DFT results

C3H9Br2IO in C2/c was studied in DFT-PBEsol, where its bulk modulus equals 6 GPa.
CaRhFeAsP in Imm2 was studied in PET-OMat-S (machine-learned potential), where its volume equals 16.6 Å³/atom.
ScVTa2O8 (scandium vanadium tantalum oxide) in P2 (biaxial ε∥ = +3%, (001) plane) was studied in SCAN+rVV10, where its largest spin moment on one atom equals 1.834 μB.
Within DFT-PBEsol, In5AlGa2PAs7 in Pm ((100) plane strained biaxially by -4.5%, remaining dimensions unchanged) is found to have an energy relative to the unstrained cell of 52.25 meV/atom and a mean in-plane stress, positive in tension of -7.904 GPa.
Within DFT-PBEsol, intermetallic Cs3K2AuBi2 in R-3m (remark: doubtful) is found to have a hole mass (harmonic mean over directions) of 0.828 m_e.
In2GaPBi2 in I-4m2 was studied in DFT-PBEsol (remark: without LO-TO splitting), where its highest zone-center phonon frequency equals 266 cm-1.
Pb3Si13 (lead silicide) in R3m was studied in DFT-r2SCAN, where its density equals 4.406 g/cm³, its mean distance to the nearest neighbour equals 2.402 Å, its lattice constant a equals 4.021 Å, its lattice constant c equals 79.65 Å and its mean distance from the Pb site to its 4 nearest neighbours equals 2.589 Å.
Li3YAs2 (lithium yttrium arsenide) in P-3m1 was studied in DFT-PBEsol, where its bulk modulus equals 58 GPa.